Calculated properties

Rb2Sr(CO3)2 in R-3m
functional: r²SCAN
enthalpy of formation: -2.14 eV per atom

CeAg3Br2Cl6 in C2/m
functional: r²SCAN+rVV10
enthalpy of formation: -1.23 eV per atom